Computed values

crystal, symmetry, case, method, remark, γ_surf [J m-2]
Ca₂MgO₃, #71, "(0 0 1) surface, 14.6 Å film", HSEsol, doubtful: it includes the strain energy of another functional's geometry, 1.61
WCo₂Ni, #139, "(1 0 0) surface, 3.6 Å film", r2SCAN+rVV10, -, 3.68